Computed values

| Formula | Space group | System | Theory | Remark | Result |
|---|---|---|---|---|---|
| amorphous 4:1:1 indium-gallium-zinc oxide | - | O atom (bonded to 3 In at 2.06 to 2.10 Å), sample 6, generated by quenching, no defect introduced | LAK on r2SCAN geometries | such values missed their lab check; a learned potential made the glass | C_Q(¹⁷O) 4.45 MHz |
| zinc-blende GaAs | F-43m | Be on Ga's site next to a vacancy of As, net spin 0 μB at charge 0 and 1 μB at charge -1, in a metastable form at charge 0 | DFT (r2SCAN) | one charge is never the lowest (negative U); one vibration describes it poorly; such values missed their lab check | dimensionless Huang–Rhys coupling constant S for the defect relaxing in charge state 0 from its charge -1 geometry 30; effective mode energy in charge state 0, one-dimensional 0/-1 configuration coordinate 11 meV; dimensionless Huang–Rhys coupling constant S for the defect relaxing in charge state -1 from its charge 0 geometry 38; effective mode energy in charge state -1, one-dimensional 0/-1 configuration coordinate 12 meV; spectral width of the emission at T = 0 K (h⁺ capture, initial q = -1) 0.12 eV |
| slab model of the tetragonal Hf<sub>0.5</sub>Zr<sub>0.5</sub>O<sub>2</sub> (100) surface (P42/nmc, free-standing, 8 cation layers) | - | 3.6 x 3.6 x 5.2 Å reference cell for hkl, interleaved Hf and Zr planes, top and bottom surfaces each with 1 HCl adsorbed per 37 Å² cell | r2SCAN+rVV10 | not checked against measurements; sensitive to the arrangement of H | magnitude of the vacuum-level offset between the two faces 0.00 eV |
| zinc-blende aluminum phosphide | F-43m, #216 | O<sub>P</sub> defect, q = -1, with off-site relaxation of the oxygen atom | PBEsol (partly with r2SCAN force constants) + T-matrix | not checked against measurements; the defect's scattering is probably a little low; a charged defect's resonance can depend on the cell's size | lowest resonant phonon-scattering frequency, sharp or broad, from the scattering phase shifts 5.9 THz |
| gaseous GeH3(vinyl) | - | name: vinylgermane | binary-encounter-Bethe (BEB) theory on G0W0 levels//ωB97X-D3(BJ) | not checked against measurements | electron-impact ionization rate constant (Maxwellian EEDF, T<sub>e</sub> = 2 eV) 2.3e-16 m³/s; electron-impact ionization rate constant (Maxwellian EEDF, T<sub>e</sub> = 3 eV) 2.1e-15 m³/s; electron-impact ionization rate constant (Maxwellian EEDF, T<sub>e</sub> = 5 eV) 1.4e-14 m³/s; electron-impact ionization rate constant (Maxwellian EEDF, T<sub>e</sub> = 10 eV) 7.4e-14 m³/s |
| 4-atom palladium cluster on the (111) surface of aluminum | - | - | r2SCAN+rVV10 | this method missed its lab check; reactions weren't searched for, so a lower one may exist | energy difference E(surface bonds broken) − E(lowest intact form) -0.66 eV |
| amorphous In-Ga oxide (In:Ga = 1:2) | - | O atom (bonded to 1 In and 2 Ga; 2.70 Å from the defect) at an O vacancy with two H 3.5 and 4.1 Å away (charge 0; as two H on metals; the missing O was bonded to 1 In and 2 Ga; the metals nearest to the vacant site are Ga at 2.0 Å, In at 2.0 Å, Ga at 2.3 Å, In at 3.0 Å and In at 3.5 Å) | LAK on r2SCAN geometries | such values missed their lab check; a learned potential made the glass | C_Q(¹⁷O) 6.28 MHz |
| a regular Si-Si bond with added Cl near the interface of nitrided SiO2 on Si(001) | - | 1.2 Å into the Si from interface 1 | hybrid DFT (HSE06) | one site in one model; shallow levels aren't counted | equilibrium trap charge state with E<sub>F</sub> at E<sub>v</sub> of Si 1 e; stable charge state at the Si CBM -1 e |
| Ga3AlP4 | P-43m | interstitial Ar, an ordered alloy | DD-RSH-CAM | - | shortest Ar–Ga bond length, q = +2 2.50 Å; shortest Ar–Al bond length, q = 0 2.45 Å |
| one Ir adatom on free-standing monolayer h-BN with a four-atom hole (one N and its three neighbours) whose 6 rim atoms each carry one H | - | - | HSE06+rVV10 on r2SCAN+rVV10 geometries | the same calculation in r2SCAN+rVV10 missed its lab check | saddle-point energy for permeation relative to the free atom -0.69 eV; energy at the top of the pass-through path measured from the adatom state on the pristine monolayer 0.21 eV |
| 4H-silicon carbide | - | Cl<sub>C</sub>–F<sub>i</sub> complex, at a hexagonal (h) C lattice site, total spin moment 1 μB in the +1 charge state and 0 μB in the 0 charge state | hybrid DFT (HSE06) | from an extrapolated curve; such barriers missed their lab check, and real ones can be far lower | ΔE<sub>b</sub> for hole capture, q = 0 (classical, from potential energy curves along the configuration coordinate) 2.15 eV |
| Ge-doped polar orthorhombic Hf<sub>0.25</sub>Zr<sub>0.75</sub>O<sub>2</sub> (Pca2₁) with Ge on 3.12% of cation sites | - | zero stress, single Zr<sub>24</sub>Hf<sub>7</sub>GeO<sub>64</sub> SQS cell, homogeneous polarization switching with polar and spacer layers interchanged | r2SCAN+rVV10 | not checked against measurements | E<sub>reversed</sub> − E<sub>initial</sub> (dopants fixed in place) 0.6 meV per formula unit; c-axis spontaneous polarization, half the polarization change on switching 49.1 μC/cm2 |
| the reaction MoI2* + H* → MoI* + HI* on Si-terminated Mo5Si3(110) | - | - | RPBE//rev-vdW-DF2 | this method puts whole depositions too far uphill | reaction energy relative to isolated adsorbed species, without coadsorbate interactions 2.47 eV |
| transition state of the gas-phase abstraction Ti(N(CH3)2)2Cl2 + SiCl3 → Ti(N(CH3)2)2Cl + SiCl4 | - | doublet-state reaction | ωB97X-D3(BJ) | - | breaking Ti–Cl bond length 2.46 Å; Ti-Cl Mayer bond order (breaking bond) 0.49; length of the forming Si–Cl bond 2.14 Å; Mayer's bond order for the nascent silicon-chlorine bond 0.90 |
| bixbyite indium oxide | - | Sn<sub>In</sub>–V<sub>In</sub> complex, on In bonded to 6 O at 2.18 Å on average and In bonded to 6 O at 2.19 Å on average, magnetization 1 μB per cell at charge -1 and 0 μB per cell at charge -2, not the lowest-energy form at charge -2 | HISS | one charge is never the lowest (negative U); such values missed their lab check | E(q = -1, R<sub>eq</sub> of q = -2) − E(q = -1, R<sub>eq</sub> of q = -1) 1.20 eV; dimensionless Huang–Rhys coupling constant S for the defect relaxing in charge state -1 from its charge -2 geometry 34; effective mode energy in charge state -1, one-dimensional -1/-2 configuration coordinate 32 meV; E(q = -2, R<sub>eq</sub> of q = -1) − E(q = -2, R<sub>eq</sub> of q = -2) 1.30 eV; dimensionless Huang–Rhys coupling constant S for the defect relaxing in charge state -2 from its charge -1 geometry 33; effective mode energy in charge state -2, one-dimensional -1/-2 configuration coordinate 37 meV |
| RuTi | Pm-3m, #221 | V_Ti–N complex, N with 1 Ru and 4 Ti neighbors, one Ru having left its site to become an antisite on the Ti sublattice, including vacancy formation, N from NH<sub>3</sub> with H<sub>2</sub> as by-product, Ti chemical potential from pure Ti | RPBE on rescaled r2SCAN geometries | not checked against measurements | heat of solution without zero-point correction 4.01 eV; zero-point-corrected dissolution energy (zero-point term from r²SCAN) 3.61 eV |
| antiferroelectric orthorhombic (Pbca) ZrO<sub>2</sub> doped with nitrogen at 3.12% of the anion sites and compensated by vacancies at 1.56% of the oxygen sites | - | epitaxially constrained to the polar phase's -2% biaxially strained (111) plane, in its own most stable orientation, Zr<sub>32</sub>O<sub>61</sub>N<sub>2</sub> cell | DFT (r2SCAN) | not checked against measurements | relative energy with respect to the ferroelectric Pca2_1 film -9.8 meV per formula unit |
| Cl on O's site in amorphous InGaZnO4 of low density (5.53 g/cm³) | - | at an O site originally bonded to Ga at 1.85 Å, Zn at 1.93 Å, In at 2.14 Å, Fermi level at the conduction band minimum, against ½Cl2 and ½O2 | DD-PBE0 | a learned potential made the glass; not checked against measurements; one site in one model; includes a lasting rearrangement of the glass | defect formation energy, q = +1 1.34 eV |
| structurally rearranged model of a-Si<sub>3</sub>N<sub>4</sub> with F and NH species | - | one impact of a neutral 25 eV Ne atom, impinging normally, impact parameters 1.77 Å (H, 0.7 Å above the top) and 1.30 Å (N, at the top), slab 0 K, depth below the host's uppermost atom, negative if above | r2SCAN molecular dynamics | one trajectory, not a mean; a learned potential made the glass | E<sub>kin</sub>,slab(t = 146.7 fs) 8.99 eV; E<sub>kin</sub>,slab(t = 186.9 fs) 7.96 eV |
| gallium nitride | - | Sn<sub>Ga</sub>–F<sub>i</sub> complex, charge state +1, C1 symmetry | HSE06 at r2SCAN's lattice | - | length of the shortest F–Ga bond at the defect center 1.898 Å |
| sinoite (disilicon dinitride oxide) | - | Sc<sub>Si</sub> defect, minimum-energy configuration at every charge state | hybrid DFT (HSE06) | the supercell may bias an open shell's anisotropy; not checked against measurements | ε(0/-1) − E<sub>VBM</sub> at ΔV/V = -1.5% (hydrostatic) 0.869 eV; ε(0/-1) − E<sub>VBM</sub> at ΔV/V = +1.5% (hydrostatic) 0.801 eV; thermodynamic transition level ε(0/-1) relative to the valence band maximum under -2% biaxial strain in the (001) plane 0.979 eV; thermodynamic transition level ε(0/-1) relative to the valence band maximum under +2% biaxial strain in the (001) plane 0.761 eV; ε(0/-1) − E<sub>VBM</sub> under [100] uniaxial stress at -1% strain 0.844 eV; ε(0/-1) − E<sub>VBM</sub> under [100] uniaxial stress at +1% strain 0.818 eV |
| amorphous ZrO2 on amorphous Al2O3 | - | O vacancy (charge 0; 4.2 Å into the amorphous Al2O3 from the interface; nearest its centre are Al at 1.5 Å, Al at 1.8 Å and Al at 1.9 Å) in a stack | PBEsol on HSE06 geometries | atoms' shifts narrowly missed their lab check; one small model of the interface | defect-induced O 1s core-level binding energy shift (initial-state approximation, single atom at 3.4 Å from the defect centre, lower-valued of 2 groups there) -0.03 eV; defect-induced initial-state O 1s binding-energy shift averaged over 2 atoms 3.4 Å from the defect center (higher-valued of 2 site types at that distance) 0.04 eV |
| MoCl<sub>4</sub>* → MoCl<sub>3</sub>* + Cl* on Si-terminated tetragonal MoSi<sub>2</sub>(112) with 8.1 Cl/nm² preadsorbed | - | slab area 1.24 × 10⁻¹⁴ cm² per cell | RPBE//rev-vdW-DF2 | the surface itself rearranges; the layer has a lower arrangement that the search missed; may include a further rebuilding of the surface; no saddle, and the path may rise further; the reactant is unbound in this method, so this means little | maximum energy along the proposed reaction path, relative to the adsorbed reactant 4.18 eV |
| Mg3CdTe4 | P-43m | Rh on Mg's site, an ordered alloy | hybrid DFT (HSE06) | - | shortest Rh–Te bond length, q = +1 2.60 Å; Δr(Rh) from the lattice site, q = +1 0.01 Å; shortest Rh–Te bond length, q = -1 2.68 Å; Δr(Rh) from the lattice site, q = -1 0.28 Å |
| Ti<sub>2</sub>AlN | P6<sub>3</sub>/mmc, #194 | La diffusion by exchange with a vacancy, substitutional on the Al site, paired with V_Al | DFT (r2SCAN) | this method missed its lab check; diffusion in real samples may be far faster | E<sub>a</sub> for diffusion, equilibrium c<sub>v</sub>, vs. bulk Al 3.36 eV |
| non-crystalline Ga-Zn oxide of metal composition Ga:Zn = 1:1 | - | O atom (bonded to 2 Ga and 1 Zn at 1.86 to 2.01 Å), sample 6, generated by quenching, no defect introduced | r2SCAN with semicore states | such values missed their lab check; a learned potential made the glass | C_Q(¹⁷O) 4.81 MHz |
| otherwise H-covered Si(001)-2×1 | - | reaction Si4H10(g) → Si2H5* + Si2H5* (dissociative adsorption) at the two atoms of one dimer (bare Si and bare Si), 2.36 nm² cell | transition-state theory on HSE06-D3(BJ)//r2SCAN+rVV10 with a ωB97M-V cluster correction | r2SCAN+rVV10 missed its lab check on barriers; a lower path may exist | log10 k<sub>ads</sub>→TS (k in s⁻¹) at 800 °C 9.8; log10 k<sub>ads</sub>→TS (k in s⁻¹) at 1000 °C 10.3 |
| CH<sub>3</sub> on Si-terminated NbSi<sub>2</sub>(10-12) with 16.9 Nb atoms per nm² preadsorbed | - | slab area 1.53 × 10⁻¹⁴ cm² per cell | optB88-vdW//rev-vdW-DF2 | the same calculation in rev-vdW-DF2 missed its lab check on clean surfaces; the surface itself rearranges; the layer rearranges into a lower form than its reference; an adsorbed state may be short-lived; the layer is metastable | adsorbate binding energy (negative = attractive) -2.68 eV; adsorption energy penalty vs. the clean surface (positive = weaker binding) -0.20 eV |
| homogeneous gas reaction in which RhCl3 and SiH2Cl2 swap ligands to yield RhHCl2 and SiHCl3 | - | - | ωB97X-D3(BJ) | - | second reactant's reacting Si–H bond length 1.47 Å; Mayer bond order of the second reactant's reacting silicon–hydrogen bond 0.94; Hirshfeld charge of the silicon atom in the second reactant 0.35 e |
| an extra Ta atom in amorphous ZrB2 | - | relaxed from the largest voids, mean over sites | RPBE on r2SCAN geometries | the same calculation in r2SCAN missed its lab check; a learned potential made the glass; other atoms move most in some hops; single hops understate the barrier to diffusion | min E<sub>m</sub> (single hop) 2.55 eV; E<sub>sol</sub>(TS) of the lowest-barrier hop, ref. bulk Ta 2.93 eV |
| gas-phase ion-pair formation e⁻ + TiCp(NH2)2 → TiCp(NH2)⁺ + NH2⁻ + e⁻ | - | - | CCSD(T)//ωB97X-D3(BJ) | not checked against measurements | thermochemical reaction threshold ΔE(0 K) 9.34 eV |
| gaseous SiMe(NH2)2 | - | name: diamido(methyl)silicon | binary-encounter-Bethe (BEB) theory on G0W0 levels//ωB97X-D3(BJ) | this method missed its lab check | peak total electron-impact ionisation cross-section 12.7 Å² |